Simulation summary

[AM05] ordered In4GeSb2Se0.5S0.5 in Amm2 (remark: doubtful: it includes the strain energy of another functional's geometry): mixing enthalpy with respect to I-42m In4GeSb2Se and I-42m In4GeSb2S = 0.694 meV atom⁻¹